First-principles data

We ran CCSD(T)//ωB97X-D3(BJ) on the gas-phase protolysis TaH2Cl3 + H2 → TaH3Cl2 + HCl (remark: the same calculation in ωB97M-V missed its lab check on transition metals' reaction enthalpies) and found that its reaction enthalpy at 298 K is 134.3 kJ/mol.

When an O atom (bonded to 3 Ga; 3.63 Å from the defect) at an O vacancy holding two H (charge +2; as one H on metal and a hydroxyl; the missing O was bonded to 3 Ga; nearest metals Ga at 1.9 Å, Ga at 2.3 Å, Ga at 2.5 Å, Ga at 2.7 Å and Ga at 2.9 Å) in amorphous Ga2O3 is calculated with r²SCAN (remark: not checked against measurements; a learned potential made the glass; without the cell's charged background, about 0.2 eV higher per unit of positive charge; with the core hole its sign may differ), the initial-state O 1s binding-energy shift (relative to its element's mean in the defect-free film) is 0.40 eV and the initial-state O 1s binding-energy shift (relative to the same atom without the defect) is -0.03 eV.

When a regular Si-Si bond with 2 added F in the interfacial region of Si4O5N2 on Si(001) (d_int = 0.1 Å (in a-Si4O5N2, from interface #2)) is calculated with HISS (remark: one site in one model; a lower state of another sort isn't counted; not checked against measurements), the binding energy (positive if bound) relative to 2 free F atoms (charge 0 before and after) is 8.55 eV, the binding energy (positive if bound) relative to 2 free F atoms (Fermi level at the VBM of Si) is 8.55 eV, the binding energy (positive if bound) relative to 2 free F atoms (Fermi level at mid-gap of Si) is 8.55 eV and the binding energy (positive if bound) relative to 2 free F atoms (Fermi level at the CBM of Si) is 8.55 eV.

When an O atom (bonded to 2 Ga and 1 Zn at 1.82 to 1.95 Å) in amorphous In-Ga-Zn-O (In:Ga:Zn = 1:3:6) (defect-free, melt-quenched sample 6) is calculated with r2SCAN with semicore states (remark: such values missed their lab check; a learned potential made the glass), the quadrupole coupling C_Q of ¹⁷O is 4.04 MHz.

We ran ωB97M-V//ωB97X-D3(BJ) on the gas-phase ligand exchange Sc(N(CH3)2)3 + Zn(C2H5)2 → Sc(N(CH3)2)2(C2H5) + Zn(N(CH3)2)(C2H5) (remark: not checked against measurements) and found that its reaction enthalpy at 298 K is 75.5 kJ/mol, its Gibbs energy of reaction at 100 °C and 1 bar is 67.3 kJ/mol, its Gibbs energy of reaction at 200 °C and 1 bar is 65.1 kJ/mol, its Gibbs energy of reaction at 300 °C and 1 bar is 62.9 kJ/mol and its Gibbs energy of reaction at 400 °C and 1 bar is 60.7 kJ/mol.

When the reaction Hf* + 4 Cl* + 3 Hacnac(g) → Hf vacancy + HfCl(acnac)3(g) + 3 HCl(g) (acnac = 4-iminopent-2-en-2-olate) at a top Hf atom (originally bonded to 4 O and 3 Cl) on chlorinated monoclinic HfO2(-111), with 9.2 Cl per nm² (1.31 nm² cell) is calculated with r2SCAN+rVV10 (remark: this method missed its lab check on which materials etch; includes the strain of a crowded layer; may include a rearrangement of the surface), the overall reaction energy per atom removed is 1.11 eV.

We ran r2SCAN+rVV10 on monoclinic ZrO2, space group P21/c, doped with yttrium (12.5% of cation sites) and containing 3.12% compensating oxygen vacancies (0% biaxial strain relative to the polar phase's (001) plane, lowest-energy orientation for this phase, one Zr28Y4O62 SQS cell) and found that its volume per cation site is 35.48 Å³ and its mean in-plane stress (positive if tensile) is -0.9 GPa.

When one triplet O2 molecule in amorphous HfAl2O5 (at one cell's bottleneck, in a ring of 3 Al, 1 Hf and 4 O atoms, centred 1.84 Å from the nearest atom of the undisturbed glass, closest contact O to O 2.11 Å) is calculated with r2SCAN+rVV10 (remark: not checked against measurements; a learned potential made the glass; bonds of the glass change; the search can miss sites where the gas takes an electron or reacts; for the intact gas, which may also react with the glass; the gas is partly an ion, which semilocal DFT favours; some of the gas's spin passes to the glass; another electronic state may be lower; a lower path may be missing), the barrier to permeation (highest point of the easiest path through the glass, relative to the free gas) is 3.28 eV, the barrier to diffusion (highest point of the easiest path through the glass, relative to the lowest site) is 2.74 eV and the zero-point correction to the barrier to permeation is 0.05 eV.

We ran HSE06 ΔSCF on r2SCAN geometries on a Ga atom (with a share of the trapped electrons; neighbours O at 1.90, 1.92 and 1.92 Å; nearest metal Ga at 3.08 Å; 1.56 Å from the defect) at an O vacancy with one H 2.6 Å away (charge -1; as H on metal; the missing O was bonded to 2 In and 1 Ga; the metals nearest to the vacant site are Ga at 1.6 Å, In at 1.9 Å, In at 2.0 Å, Ga at 3.6 Å and In at 3.7 Å) in amorphous indium gallium oxide with an atomic In:Ga ratio of 1:1 (remark: not checked against measurements; a learned potential made the glass; metals trap two of the electrons, and in HSE06 such forms are almost never as stable as charge +1; without the cell's charged background, about 0.2 eV higher per unit of positive charge) and found that its core-level Ga 2p binding-energy shift (relative to its element's mean in the defect-free film) is -0.74 eV.

When the band of the O-H stretch of hydrogen-bonded OH bonded to Si (the highest in wavenumber of 3 such; one mode per cell) at the reacting site before the step O-H* + (O)2Hf(NEtMe)2* → (O)3Hf(NEtMe)* + HNEtMe (earlier: Hf(NEtMe)4 binds at O-H and loses NEtMe as HNEtMe, then the grafted group loses NEtMe as HNEtMe to another O-H) on amorphous SiO2 with 4.1 OH per nm² (1.5 nm² cell) is calculated with r2SCAN+rVV10 (remark: not checked against measurements; one small patch, and a learned potential made the glass), the infrared intensity (per cell, field normal to the surface) is 3.7 km/mol.

We ran RPBE on rescaled r2SCAN geometries on an additional N atom in a-W4N (single model, ground-state site, W neighbours (2.03, 2.06, 2.13, 2.14, 2.16 Å), ZPE not included) (remark: not checked against measurements; a learned potential made the glass) and found that its solution energy at the most stable site (per atom, from N2 gas) is -0.87 eV.

When the La(In) defect in bixbyite In2O3 (indium site of C2 point symmetry, charge q = +2, scattering from mobile carriers omitted) is calculated with PBEsol (partly with r2SCAN force constants) + T-matrix and Boltzmann transport (remark: the same calculation in r2SCAN missed its lab check on dopants that give free carriers; the defect's scattering is probably a little low; rough, as it's largely extrapolated to long waves; rough, as an atom is too loosely held to be harmonic), the lattice thermal conductivity at 300 K (1e21 defects/cm³) is 3.47 W/(m K).